{"compound": "α-UO3", "space_group": "P-3m1", "method": "HSE06", "remark": "doubtful", "energy relative to the P212121 phase [meV atom⁻¹]": 150.8}
{"compound": "Ge1 H4", "space_group": "Cmcm, No. 63", "method": "RPA@r2SCAN", "energy relative to the P212121 phase [meV atom⁻¹]": 303.3}